DFT results

Calculations on F diffusion in bulk W with DFT (PBEsol) (remark: the same calculation in r2SCAN missed its lab check) yield a migration barrier of the interstitial F of 0.36 eV.
Calculations on interfacial diffusion of F at the Cu(111)/TaN(0001) coincidence interface with N-terminated WC-type TaN (commensurate 4:3 interface supercell, rotated 30°, TaN strained -0.6%/-0.6%) with DFT (PBEsol) (remark: the same calculation in r2SCAN missed its lab check; an idealized interface; some host atoms leave their sites in the lowest form) yield a migration barrier of the interstitial F (along [-101]) of 0.18 eV and a migration barrier of the interstitial F (along [1-21]) of 0.18 eV.